{"formula": "monoclinic ordered Ta0.5Nb0.5W", "sg": "#10", "case": "-3% uniaxial strain along [010]", "xc": "DFT-PBE", "longest Ta–X distance (X = first-shell neighbor) [Å]": 2.844, "strain averaged over the two transverse directions [%]": 1.134}
{"formula": "monoclinic NbO5Ta", "sg": "#10", "case": "-1.5% biaxial strain in the (100) plane", "xc": "DFT-PBEsol", "longest Ta–X distance (X = first-shell neighbor) [Å]": 2.053, "strain along the (100) plane normal [%]": -0.027}